First-principles data

1. Y2Ir3NiAl4 (P-4m2), neutral Ni-on-Y antisite, 30-atom cell: r²SCAN+rVV10 density of states N(E) averaged over approximately EF ± 0.4 eV 0.491 states/eV per atom
2. ordered Hf0.5Zr0.5Cu3 (Pmm2), neutral Cu vacancy (V_Cu) (site 4 of 4), 32-atom cell: DFT (PBEsol) density of states N(E) averaged over approximately EF ± 0.4 eV 0.514 states/eV per atom
3. MoSi2-type Au2Al, substitutional Li on the Al site (Li_Al), 1 in 9: DFT (PBEsol) density of states N(E) averaged over approximately EF ± 0.4 eV 0.240 states/eV per atom
4. AuAg2In (I4/mmm), substitutional Mg on the Ag site (Mg_Ag), 1 in 18: DFT (PBEsol) density of states N(E) averaged over approximately EF ± 0.4 eV 0.286 states/eV per atom
5. β-zirconium monosilicide (Cmcm): r²SCAN+SOC density of states N(E) averaged over approximately EF ± 0.4 eV 0.318 states/eV per atom
6. A15 Mo3Ge: DFT (PBEsol) density of states N(E) averaged over approximately EF ± 0.4 eV 0.504 states/eV per atom
7. Y2AuZn3Ga4 (C222), substitutional Al on the Ga site (Al_Ga) (site 1 of 3), 1 in 12: DFT (PBEsol) density of states N(E) averaged over approximately EF ± 0.4 eV 0.321 states/eV per atom
8. Ca3Au8Sn3 (P-1): DFT (PBEsol) density of states N(E) averaged over approximately EF ± 0.4 eV 0.374 states/eV per atom
9. W2MoVS8 (Imm2): optB88-vdW (remark: doubtful) density of states N(E) averaged over approximately EF ± 0.4 eV 0.277 states/eV per atom
10. Mg4ScSe5 (I4/mmm), substitutional Ca on the Mg site (Ca_Mg) (site 2 of 2), 1 in 20: DFT (r2SCAN) density of states N(E) averaged over approximately EF ± 0.4 eV 0.216 states/eV per atom
11. LaRh6Ge4 (P-6m2): PBEsol+SOC density of states N(E) averaged over approximately EF ± 0.4 eV 0.412 states/eV per atom
12. tetragonal dichromium boride, substitutional Fe on the Cr site (Fe_Cr), 1 in 16: DFT (r2SCAN) density of states N(E) averaged over approximately EF ± 0.4 eV 0.751 states/eV per atom